When an O atom (bonded to 1 In and 2 Ga at 1.82 to 2.23 Å) in low-density a-InGaZnO₄ (ρ = 4.75 g/cm³) (defect-free quenched configuration #8) is calculated with r2SCAN with semicore states (remark: such values missed their lab check; a learned potential made the glass), the electric quadrupole coupling constant C_Q of the O-17 nucleus is 5.13 MHz.